DFT results

r2SCAN+rVV10 gives a surface O atom (bonded to 2 Zr, and to Ta of the adsorbate; 0.1 Å above the adsorbate-free surface's top heavy atom) beside intact adsorbed TaCl5 on bare monoclinic ZrO2(-111) (coverage 0.75 per nm²) a shortest bond length O-Zr of 2.15 Å, a longest bond length O-Zr of 2.28 Å and a bond length O-Ta (to the adsorbate) of 1.88 Å.